According to r2SCAN ΔSCF, Pb_Ga in wurtzite gallium(III) nitride [#186] (charge -1, atom: Pb with 4 N at 2.33 to 2.41 Å, part of the defect) (remark: such values missed their lab check, which had only other elements; the frozen core may make Pb's shifts too large) has a Pb 4f binding energy minus that of lead substituting for gallium in charge state +1 of -2.15 eV, a Pb 4f initial-state CLS vs. Pb_Ga (q = +1) of -2.11 eV and a final-state relaxation contribution to the Pb 4f BE shift (reference: Pb on the Ga sublattice at charge +1) of -0.04 eV.
At the PBEsol ΔSCF on r2SCAN geometries level, Pb_Mg in rock salt magnesia (charge 0, atom: Pb with 6 O at 2.33 to 2.34 Å, part of the defect) (remark: such values missed their lab check, which had only other elements; the frozen core may make Pb's shifts too large) shows a Pb 4f binding energy minus that of lead substituting for magnesium in charge state +2 of -2.40 eV.